Simulation summary

When a Ta9Nb2(001) slab (C2/m) (10.9 Å thick film) is calculated with HSE12, the work function is 3.70 eV. We ran DFT (PBEsol) on a Hf3Cu(110) slab (P4/mmm) (6.6 Å thick film) and found that its work function is 3.98 eV. When a BaCo2Ga5(100) slab (Immm) (10.1 Å thick film) is calculated with r²SCAN+rVV10, the work function is 4.01 eV. We ran r2SCAN meta-GGA on a MgScZr(001) slab (P4/nmm) (13.4 Å thick film) and found that its work function is 3.38 eV. When an YbPb3(111) slab (Pm-3m) (11.1 Å thick film) is calculated with r²SCAN+SOC, the work function is 3.71 eV. When an In3BiTe4(100) slab (I4/mmm) (12.5 Å thick film) is calculated with DFT-LDA, the work function is 4.64 eV. When an InTeS2(11-20) slab (R-3m) (13.2 Å thick film) is calculated with BLYP, the work function is 4.44 eV. We ran WC on a slab model of the (10-11) surface of Al (approx. thickness 11 Å, In instead of the outermost Al) and found that its work function is 3.77 eV. When a Ti4Al3(0001) slab (P6_3/m) (6.7 Å thick film) is calculated with SG4, the work function is 4.31 eV. We ran DFT (PBEsol) on a SrRuNiSi2(100) slab (I-4m2) (6.0 Å thick film) and found that its work function is 3.88 eV. We ran DFT-LDA on a CrMn2Si(110) slab (Fm-3m) (3.9 Å thick film) (remark: doubtful) and found that its work function is 4.83 eV. We ran SOGGA on the (10-10) surface of MgYAl (P63/mmc) (17.4 Å film) and found that its work function is 3.50 eV. When a Ti4Ta2C5(110) slab (C2/m) (13.3 Å thick film) is calculated with v2-sregTM, the work function is 3.15 eV. We ran DFT-LDA on the (100) surface of CuGaAl (P4/nmm) (16.3 Å film) and found that its work function is 4.73 eV. When a Mg2GaAl2(001) slab (P2/m) (13.8 Å thick film) is calculated with r2SCAN meta-GGA, the work function is 4.22 eV. When the (10-10) surface of LaNiAl4Ge2 (R-3m) (4.7 Å film) is calculated with HSE06 hybrid DFT, the work function is 4.34 eV. We ran DFT-LDA on a 2D slab of Zr3TaSe8 (R-3m) (number of layers: 2) and found that its work function is 5.33 eV. When a TaFeRhZn(110) slab (F-43m) (4.2 Å thick film) is calculated with DFT (PBEsol), the work function is 4.60 eV. When a Sr3Mg2Au3Sn(010) slab (Amm2) (6.7 Å thick film) is calculated with DFT (PBEsol), the work function is 2.76 eV. When the (101) surface of IrIn2 (I4/mcm) (12.8 Å film) is calculated with HSE06 hybrid DFT, the work function is 4.42 eV. We ran HISS on a RhSn4(001) slab (I4_1/acd) (5.8 Å thick film) and found that its work function is 4.37 eV. When an Au3Al2(100) slab (Pnma) (11.9 Å thick film) is calculated with r²SCAN+D4, the work function is 4.41 eV. When a SrPdNiZn(11-20) slab (R3m) (8.5 Å thick film) is calculated with N12, the work function is 3.10 eV. When the (010) surface of Ca3Sc2HfAs6 (C2/m) (17.7 Å film) is calculated with HSE06 hybrid DFT (remark: doubtful: this k-mesh is coarse for a metal), the work function is 4.34 eV.